crystal & system & functional & remark & result \\
\hline
amorphous HfO2 with 6.7 OH per nm² & reaction O-H* + HfCp2Cl2 → O-Hf(C5H5)Cl2* + CpH (HfCp2Cl2 = dichlorobis(cyclopentadienyl)hafnium) at a full inhibitor layer of acetylacetone (enol) (bound by Hacac + OH* → C5H7O2* + H2O; 3.3 per nm²), 1.19 nm² cell, gas at 10 Pa & transition-state theory on HSE06-D3(BJ)//r²SCAN+rVV10 & not checked against measurements; from a constrained structure, not a true saddle; one patch of a glass that a learned potential made; the final products' energy is unknown; with estimated vibrations & log10 of the net rate per site in s⁻¹ at 150 °C, for this reaction in the absence of competing ones -41.6; log10 of the net rate per site in s⁻¹ at 250 °C, for this reaction in the absence of competing ones -34.1; log10 of the net rate per site in s⁻¹ at 350 °C, for this reaction in the absence of competing ones -28.9 \\
clean Ir(111) & surface Ir atom (bonded to H and 9 Ir, and to Si of the adsorbate; 0.2 Å above the adsorbate-free surface's top heavy atom) beside reacted SiH2I2 (split into SiH (on Ir), H (on Ir) and 2 × I (on Ir)), coverage 0.98 × 10¹⁴ cm⁻² & PBEsol ΔSCF on r²SCAN+rVV10 geometries & its lab check passed, but had no case like this; other products may be lower & Ir 4f7/2 XPS peak position on a Fermi-referenced binding-energy scale calibrated with one measured line 60.72 eV; Ir 4f7/2 binding energy shift relative to the substrate peak -0.08 eV \\
amorphous 1:2:1 indium-gallium-zinc oxide & Zn atom (neighbours O at 1.91, 1.94, 1.96 and 2.15 Å; nearest metal Ga at 2.90 Å; 3.14 Å from the defect) at an O vacancy (charge +2; the missing O was bonded to 3 Ga; nearest metals Ga at 2.0 Å, Ga at 2.1 Å, Ga at 2.2 Å, Zn at 2.7 Å and Zn at 3.1 Å) & LAK ΔSCF on r²SCAN geometries & not checked against measurements; a learned potential made the glass; without the cell's charged background, about 0.2 eV higher per unit of positive charge & ΔBE(Zn 2p) relative to the Zn mean in the defect-free film -0.26 eV \\
appearance of Br⁺ from gaseous WCl$_2$Br$_3$ under electron impact (co-products: WCl$_2$Br$_2$ + 2 e⁻) & - & B2GP-PLYP-D3(BJ)//ωB97X-D3(BJ) & not checked against measurements & 0 K thermochemical threshold energy 13.96 eV \\
bare Rh(111) & Si atom (in CH3Cl2Si; bonded to C and 2 Cl, and to Rh of the surface) of reacted SiMeCl3 (split into CH3Cl2Si (on Rh) and Cl (on Rh)), coverage 1.01 per nm² & PBEsol ΔSCF on r²SCAN+rVV10 geometries & not checked against measurements; other products may be lower & core-level Si 2p3/2 binding-energy shift (relative to Si bonded to C and 3 Cl in gaseous SiMeCl3, after adding the adsorbate-free surface's work function) -2.84 eV \\
gas-phase dissociative ionization e⁻ + InMe(OAc) → In(OAc)⁺ + CH3 + 2 e⁻ & - & r²SCAN-D4//ωB97X-D3(BJ) & not checked against measurements & 0 K thermochemical threshold energy 9.31 eV \\
organosilicate glass (SiCOH) with one methyl group to three Si (modelled as Si30C10O55H30) & reaction Si-O + HF → Si-F + H-O of one molecule with one Si-O bond, at one 1.63 Å bond picked for a low product, with the attacked Si bonded to 3 O and 1 C, and the leaving O to 2 Si at an angle of 151° to the bond, in the product & r²SCAN+rVV10 & the glass is a bond-switching model & distance of the departing oxygen atom from the attacked silicon atom 4.14 Å; separation between the Si under attack and the incoming molecule's F 1.61 Å; F(molecule)–H(transferred) distance 1.89 Å; O···H distance (leaving atom to transferred atom) 0.97 Å \\
zinc-blende GeSi & tin substituting for germanium, ordered model, charge q = 0 & PBEsol (partly with r²SCAN force constants) + T-matrix & not checked against measurements; the real, disordered material conducts heat much less well & phonon-scattering resonance frequency f$_{res}$ 2.2 THz \\